First-principles data

SiH3SiHSiH3(ads) on NbSi2(10-12) with Si termination; optB88-vdW//rev-vdW-DF2 (remark: the same calculation in rev-vdW-DF2 missed its lab check; some starts fell apart, so it may be short-lived); E_form using SiH4 gas and H2 gas as references -1.25 eV